According to transition-state theory on optB88-vdW//r2SCAN+rVV10, bis(ethylcyclopentadienyl)ruthenium adsorbed on a full inhibitor layer of ethanol (bound by EtOH → C2H5O* + ½ H2; 5.7 per nm²) on bare (0001) face of ruthenium (lateral cell area 1.57 nm², under 10 Pa of gas) (remark: not checked against measurements; with estimated vibrations) has a log10 of the equilibrium site occupancy (fraction of sites) by the intact molecule at 250 °C, neglecting reactions of -6.9.
According to hybrid DFT (HSE06), C incorporated on the N sublattice (CN) in β-Si3N4 (N sublattice position coordinated by 3 Si atoms, mean separation 1.73 Å, total spin magnetization 0 μB (charge state +1), 1 μB (charge state 0)) (remark: such energies were too low in their lab check) has a vertical emission energy for radiative electron capture at charge state +1 of 1.15 eV and a vertical optical transition energy for hole ionization at q = +1 of 4.62 eV.
According to PBEsol ΔSCF on r2SCAN+rVV10 geometries, a Cl atom (bonded to In; accepting an H bond from O) of intact adsorbed InCl3 on amorphous SiO2 with 4.1 OH groups/nm² (adsorbate coverage of 0.69 per nm²) (remark: its lab check passed, but had no case like this; one small patch, and a learned potential made the glass; the surface is metastable, as it has a lower form) has an E_B(Cl 2p3/2) (adsorbate-free surface E_vac = 0, calibrated to one experimental line) of 204.96 eV.
At the r2SCAN on r2SCAN+rVV10 geometries level, a C atom (in C2H3O2; bonded to 3 H and C) of reacted acetic acid (split into C2H3O2 (on Zr) and H (on O)) on bare m-ZrO2(-111) surface (adsorbate coverage of 0.75 per nm²) (remark: other products may be lower) shows a ground-state QTAIM charge of C of -0.02 e, a C Bader charge (core-hole state, incl. hole charge) of -1.12 e and an adsorbate Bader electron gain in the core-hole state (overstates charge transfer) of 0.14.
According to r2SCAN+rVV10, BCl3 adsorbed on Ir(111), with a quarter layer of O in fcc hollows (2×2) (coverage 0.98 per nm², intact) (remark: partly dissociated, with a bond stretched by over 18%; a bond of the surface opens) has a surface distortion energy of 2.09 eV, an E(adsorbate in adsorbed geometry) − E(relaxed free adsorbate) of 3.25 eV, an interaction energy between the distorted adsorbate and distorted surface of -7.54 eV, a non-local van der Waals contribution to the adsorption energy of -0.52 eV, a zero-point energy change upon adsorption (ΔZPE) of 0.02 eV and a highest harmonic wavenumber of the adsorbate of 1265 cm⁻¹.
At the DFT (PBEsol) level, PtCaGe2 (Immm) (r2SCAN-optimized geometry with lattice parameters a < b < c) shows a ρλ along the a axis at constant λ of 14.5 ×10⁻¹⁶ Ω m², a ρ₀λ product along b (constant mean free path approximation) of 38.0 ×10⁻¹⁶ Ω m², a resistivity–mean free path product for transport along c, constant-λ approximation of 27.0 ×10⁻¹⁶ Ω m² and a ρλ (constant λ, from direction-averaged σ) of 22.6 ×10⁻¹⁶ Ω m².
At the r2SCAN ΔSCF on r2SCAN+rVV10 geometries level, an O atom (in ClMoO2; bonded to Mo; one of 2 alike) of the adsorbed product of the step O-H* + MoO2Cl2 → O-MoO2Cl* + HCl on OH/H-terminated Si(100)-(2×1) (one of each per dimer, all OH on the same side of the dimer row) (adsorbate coverage of 0.85 per nm²) (remark: not checked against measurements; the product may have lower forms) shows an O 1s initial-state shift vs. Mo-bound O in MoO2Cl2(g) of -1.04 eV.
At the HSE06 on r2SCAN geometries level, an ordered substitutional alloy with Ge occupying 1/8 of the Ga sites in GaAs (F-43m) (charge-neutral Ga7GeAs8 cell with F-43m symmetry, under [111] uniaxial tensile stress, remaining stresses zero) (remark: not checked against measurements; earlier instabilities weren't tested) shows an ideal tensile strength estimated at the r2SCAN peak strain of 11.7 GPa.
At the LAK on r2SCAN geometries level, a Zn atom (bonded to 4 O; 3.25 Å from the defect) at an O vacancy (charge 0; the missing O was bonded to 1 In, 1 Ga and 1 Zn; nearest metals Ga at 1.5 Å, Zn at 1.7 Å, In at 2.3 Å, Zn at 3.0 Å and Zn at 3.2 Å) in amorphous InGaZnO4 of low density (5.24 g/cm³) (remark: such values missed their lab check; a learned potential made the glass; the structure isn't a minimum in HSE06) shows a zinc-67 quadrupolar coupling C_Q of 21.2 MHz.
According to r2SCAN+rVV10, bis(bis(trimethylsilyl)amido)tin adsorbed on bare Cu(111) (intact molecule, surface coverage 0.67 nm^-2) has a min. d(Sn–Cu), adsorbate Sn to surface Cu of 2.58 Å, a largest change in d(Si–C) from the free to the adsorbed molecule of 0.012 Å and a largest change in d(Si–N) from the free to the adsorbed molecule of 0.010 Å.
At the r2SCAN+rVV10 level, a free-standing (100) film of 6 cation layers cut from θ (C2/m) Al2O3 (indexed on a 11.8 × 2.9 × 5.6 Å cell, 2×1 cell, with 1 × (O added as a peroxide) on each face per 33 Å² cell) (remark: not checked against measurements) shows a surface energy (mean of both faces, relative to the crystal and free O2 at 0 K) of 1.5 J m⁻², an excess energy over the bulk corundum-type α phase (space group R-3c) and isolated O2 at 0 K of 329.2 meV per cation, an energy of the crystal that it was cut from relative to the bulk α (corundum, R-3c) phase of 76.9 meV per cation, an E_ads per O bound as peroxide (vs. bare film + O2, negative if favorable) of 0.998 eV, a size of the vacuum-level shift from one face to the other of 0.00 eV and a shift in bulk-based ionization potential from the bare-slab value (averaged over both surfaces) of 0.35 eV.
At the harmonic transition-state theory on optB88-vdW//rev-vdW-DF2 level, the reaction Ni(iPr-amd)2* → Ni(CH3CH(CH2)NC(CH3)NCH(CH3)CH3)(iPr-amd)* + H* on Al/Ni-terminated NiAl(110) precovered with 2.4 CH3 per nm² (1.64 nm² cell, iPr-amd: N,N'-diisopropylacetamidinate) (remark: the same calculation in rev-vdW-DF2 missed its lab check on clean surfaces' barriers; may be too fast, as any rise to the separated fragments isn't counted) shows a log₁₀ of the forward rate constant k_f (s⁻¹) at 200 °C of 0.8, a log₁₀ of the forward rate constant k_f (s⁻¹) at 300 °C of 3.0 and a log₁₀ of the forward rate constant k_f (s⁻¹) at 400 °C of 4.5.
According to DFT (r2SCAN), an O atom (bonded to 3 Ga; 3.10 Å from the defect) at an O vacancy (charge +2; the missing O was bonded to 2 Ga and 1 Zn; nearest metals Zn at 2.7 Å, Ga at 2.7 Å, Ga at 3.1 Å, Zn at 3.7 Å and Ga at 3.8 Å) in amorphous gallium zinc oxide with an atomic Ga:Zn ratio of 1:1 (remark: not checked against measurements; a learned potential made the glass; without the cell's charged background, about 0.2 eV higher per unit of positive charge; with the core hole its sign may differ) has an O 1s XPS binding energy shift (initial-state approximation) referenced to the mean of all O sites in the defect-free film of 0.13 eV and an initial-state chemical shift of the O 1s XPS binding energy from the same atom's defect-free value of -0.01 eV.
At the LC-ωPBE-D3(BJ)/SMD//B3LYP-D4 level, the aqueous reaction of H3PO4 with Si(NH2)F2–NHSiH3 (a molecular model of silicon nitride) to cleave the Si–N linkage (3 additional explicit H₂O, etchant at 1 mol L⁻¹, alternative pathway (associative) rather than the lowest found) (remark: this method missed its lab check; the vibrations don't confirm a saddle; ωB97M-V's Si-N barriers are far below those from measured etch rates) shows a largest free energy barrier at 25 °C measured from the reactants or any preceding minimum of 45.8 kJ/mol.
At the ωB97M-V//ωB97X-D3(BJ) level, the gas-phase reaction e + RhS → S⁺ + Rh + 2e (remark: not checked against measurements; a ground state's spin is unsure; an atom's spin-orbit lowering may be too small) shows an E_th (thermochemical, 0 K) of 13.95 eV.
At the scalar-relativistic r2SCAN level, a neutral Cr atom interacting with a neutral In atom in vacuum (lowest electronic state found, classical scattering, repulsive part of the potential, In projectile on a stationary Cr target, lab-frame energy) (remark: not checked against measurements) shows a nuclear stopping cross-section S_n(E) at E = 321 eV of 617 eV Å², a nuclear stopping cross-section S_n(E) at E = 962 eV of 1110 eV Å², a nuclear stopping cross-section S_n(E) at E = 3208 eV of 1960 eV Å² and a nuclear stopping cross-section S_n(E) at E = 9625 eV of 3100 eV Å².
At the r2SCAN+rVV10 level, the reaction 2 As (top layer) → As2(g) + a dimer vacancy (desorption of a group V dimer) at the two atoms of one dimer (bare As and bare As) on clean Si(001)-2×1, strained by +3.0% in its plane, with its top layer of As (2.51 nm² surface cell) (remark: not checked against measurements; for the first to leave a perfect terrace; no saddle was found) shows a forward activation energy of 6.16 eV.
At the one-shot HSE06 on r2SCAN+rVV10 orbitals and geometries level, a free-standing (110) film of 13 cation layers cut from anatase (I41/amd) TiO2 (bare) (remark: not checked against measurements; one-shot gaps come out too wide in this compound; the k-mesh can miss a band edge) shows an electron affinity averaged over both surfaces of 3.77 eV and a calculated band gap (counting any surface states) of 4.2 eV.
According to r2SCAN+rVV10//rev-vdW-DF2, dissociation of adsorbed SiH2OCH3 into SiHOCH3* and H* on Si-terminated NbSi2(10-12) (remark: the same calculation in rev-vdW-DF2 missed its lab check; the surface itself rearranges) has an intrinsic activation energy of the surface step, from the adsorbed reactant of 0.41 eV.
According to ωB97M-V//r2SCAN+rVV10, the reaction Hf* + 4 F* + HBr(g) → Hf vacancy + HfF3Br(g) + HF(g) at a top Hf atom (originally bonded to already come out onto the surface, 6.3 Å from its site, and has 6 F) on fluorinated m-HfO2(-111) with 18.3 F/nm² (1.31 nm² cell of a rebuilt version of the surface) (remark: r2SCAN+rVV10 missed its lab check on which materials etch; the surface has many rebuilt forms, and lower ones may exist; the surface is metastable, as it has a lower form) has a ΔE_overall per atom removed of 3.12 eV.
According to r2SCAN+rVV10, an isolated slab with 7 metal-atom layers built from bulk non-polar Pbcn Hf0.5Zr0.5O2 in the (101) orientation (indices defined for lattice constants 4.9, 5.7, 5.2 Å, hafnium and zirconium occupying alternate planes, nothing adsorbed) (remark: not checked against measurements) has a cation interlayer distance d_1,2, counted from the surface and averaged over the two sides of the slab of 1.244 Å, a cation interlayer distance d_2,3, counted from the surface and averaged over the two sides of the slab of 2.062 Å and a cation interlayer distance d_3,4, counted from the surface and averaged over the two sides of the slab of 1.740 Å.
At the ωB97M-V/SMD//B3LYP-D4 level, HF-induced splitting of TiF3-OTi(OH)3 (TiO2 model cluster) at its Ti–O bond under aqueous conditions (pathway with the entering group first bound to the metal, at 1 M etchant with 3 more explicit waters) (remark: this method missed its lab check; the change with temperature is unreliable; rough, as its top isn't a saddle; the metal has fewer neighbors than in many solids, so may react far more easily than its film; the metal may hold too few waters; ωB97M-V's barriers on metals are below measured ones; forms with a further bridge, which can be much lower, were left out) shows a largest free energy barrier at 80 °C measured from the reactants or any preceding minimum of 48.0 kJ/mol and a decadic logarithm of the Eyring–Polanyi rate per bond in s⁻¹ at 80 °C with etchant at 1 mol dm⁻³ of 5.8.
At the RPBE-D3//r2SCAN+rVV10 level, SiH4 on an isolated monolayer of WSe2 (intact molecule, surface coverage 0.66 nm^-2) (remark: not checked against measurements) shows an E_ads (negative for stable adsorption) of -0.23 eV.
According to PBE0-D3(BJ)//ωB97X-D3(BJ), the gas-phase ion-pair formation e⁻ + TaCl5(CO) → TaCl4(CO)⁺ + Cl⁻ + e⁻ (remark: not checked against measurements) has an E_th (thermochemical, 0 K) of 7.23 eV.